Computed values

## B1 CaSe
r2SCAN+rVV10 results
net magnetic moment: 0.00 μB per atom

## Pt3Zn2Ga (#47)
optB86b-vdW results
density: 15.03 g/cm³
energy above competing phases: 20 meV/atom
states at Fermi level: 0.22 per eV per atom